Calculated properties

(100) epsilon-dititanium nitride surface, 5.0 Å film; PBE; E_surf 2.6 J m⁻²
Lu₂Si₄TaNbO₁₆ (space group P4̄m2, No. 115), neutral vacant O site (site 1 of 4), 24-atom cell, from the pure elements; PBE; defect formation enthalpy ΔHf 5.1 eV
(010) TaNbSb₂ surface (space group Imm2, No. 44), 5.6 Å film; PBEsol; E_surf 1.8 J m⁻²
thortveitite-type magnesium diarsenate, P replacing As, 1 in 6; PBE (remark: doubtful); energy of substitution -3.7 eV
WSSe (space group R3m), sheet, 1 layer; PBE+D3(BJ) (remark: doubtful); E_vac − E_CBM 3.9 eV
Cu₄SnN₄ (space group P4̄3m, No. 215), C replacing N, 1 in 16; PET-MAD-S 1.6 (machine-learned potential); energy of substitution 1.1 eV
AgInI₄ (space group P2/m, No. 10), atomically thin sheet, 3 layers; PBE; IP 5.5 eV
AgCu₂Sn (space group P6̄m2, No. 187), Cd replacing Sn, 1 in 8; LDA (remark: doubtful: it includes the strain energy of another functional's geometry); energy of substitution 0.3 eV
(100) VNbO₄ surface (space group Imm2, No. 44), 8.0 Å film; PBE; total magnetic moment per atom 0.3 μB per atom
(010) TiVO₄ surface (space group Cmmm, No. 65), 9.8 Å film; PBEsol; workfunction 5.2 eV
C15 ZrCo₂ (space group Fd3̄m, No. 227), Nb replacing Zr, 12.5% Nb; r²SCAN; unit-cell parameter a 6.818 Å; average nearest-neighbor distance at the 16-coordinate dopant site 2.830 Å; change in average atomic volume -0.881 %
Al5Cu2Ni3 (space group C2/m); EAM (force field); average volume per atom 15 A^3/atom